{"compound": "beta-Si3N4", "system": "Ge at the N position, N site with 3 Si ligands, mean bond length 1.74 Å, net spin moment 1 μB when the charge is -2 and 0 μB when it is -3", "method": "HISS", "remark": "it has rearranged away from the named sites; one charge is never the lowest (negative U)", "generalized coordinate change ΔQ, charge states -2/-3 [amu^½ Å]": 2.06, "largest shift in atomic position between the relaxed -2 and -3 charge states [angstrom]": 0.19}
{"compound": "monoclinic HfO2", "system": "As at the Hf position, spin-polarized, total moment 1 μB at charge state 0 and 0 μB at charge state -1", "method": "DD-r2SCAN", "remark": "one charge is never the lowest (negative U)", "generalized coordinate change ΔQ, charge states 0/-1 [amu^½ Å]": 2.37, "largest shift in atomic position between the relaxed 0 and -1 charge states [angstrom]": 0.27}
{"compound": "Si", "system": "interstitial F atom complexed with the vacancy, spin-polarized, total moment 0 μB at charge state +1 and 1 μB at charge state 0", "method": "HSE06", "generalized coordinate change ΔQ, charge states +1/0 [amu^½ Å]": 4.79, "largest shift in atomic position between the relaxed +1 and 0 charge states [angstrom]": 0.47}